bare Si(100), with buckled dimers (p(2×2)) versus methylated amorphous SiO2 (a model of SiOCH), with 2.8 Si-CH3 and 1.4 OH per nm², initial uptake of BCl3 with no inhibitor, P_prec = 10 Pa
functional: transition-state theory on HSE06-D3(BJ)//r2SCAN+rVV10 (no better than guessing on published processes)
remark: r2SCAN+rVV10 missed its lab check on sticking probabilities; first steps on ideal surfaces, not a film's selectivity; one patch of a glass that a learned potential made; the limits are for a further step that takes 1 s or no time; the slab may have a lower form; this approach missed its lab check on selectivity; uptake on bare Si may be too high
lower limit of log₁₀[r_uptake(bare Si)/r_uptake(SiOCH)] at 600 °C: 1.9
upper limit at 600 °C of log10(uptake rate on bare Si / uptake rate on SiOCH): 4.4